Calculated properties

At the DFT (r2SCAN) level, Ge1 Si1 V1 (Fdd2) (-0.75% uniaxial strain along [100]) shows a longest distance from Ge to its first shell of neighbours of 2.804 Å and a mean transverse strain of 0.137 %.
According to DFT-PBEsol, SnGeSi2O8 (P2/m) (+0.75% biaxial strain in the (001) plane) has a longest distance from Ge to its first shell of neighbours of 1.924 Å and a strain normal to the (001) plane of -0.804 %.